A N(i) center in cubic Zn4SeS3 (space group P-43m, #215) (alloy with an ordered atomic arrangement) was studied in HSE06 (remark: a lower state may be missing; this method missed its lab check on levels), where its zero phonon line (electron capture at charge +1) equals 2.09 eV, its relaxation energy (electron capture at charge +1) equals 0.67 eV, its mean phonon energy (electron capture at charge +1) equals 69 meV, its classical barrier to nonradiative capture (electron capture at charge +1) equals 0.75 eV, its emission peak if radiative (electron capture at charge +1) equals 1.42 eV and its emission width at 300 K (electron capture at charge +1) equals 0.54 eV.